Computed values

tetragonal Na2PtPb4 (space group P4/mmm, no. 123) | DFT (r2SCAN) | ΔHf: -0.22 eV/atom
tetragonal BiGeTaO6 (space group P-421m, no. 113) | r2SCAN+rVV10 | ΔHf: -2.14 eV/atom
tetragonal Rb3CoCl5 (space group I4/mcm, no. 140) | r2SCAN+U | ΔHf: -1.88 eV/atom
rhombohedral EuO(OH) (europium oxide hydroxide) (space group R3m, no. 160) | r2SCAN+rVV10 | ΔHf: -2.36 eV/atom
monoclinic Rb2FeI2Br2 (space group P2, no. 3) | r2SCAN+U | ΔHf: -1.32 eV/atom
orthorhombic VB3C (space group Pmn21, no. 31), no spin | DFT (r2SCAN) | ΔHf: -0.10 eV/atom
orthorhombic HfIrSi (space group Pnma, no. 62), no spin | DFT (r2SCAN) | ΔHf: -1.16 eV/atom
tetragonal Ba2OTe (space group P4/nmm, no. 129) | DFT (PBE) | ΔHf: -2.21 eV/atom
monoclinic CsVP2O7 (space group P21/c, no. 14) | r2SCAN+U | ΔHf: -2.60 eV/atom
orthorhombic KUF4 (space group Pnma, no. 62) | DFT (r2SCAN) | ΔHf: -3.70 eV/atom
Cd2Mn3Te5 (space group R3m) | r2SCAN+rVV10 | ΔHf: -0.47 eV/atom
rock-salt RbI (space group Fm-3m) | r2SCAN+rVV10 | ΔHf: -1.71 eV/atom [measured: formation enthalpy -328.4 kJ/mol, or -1.702 eV/atom (298 K)]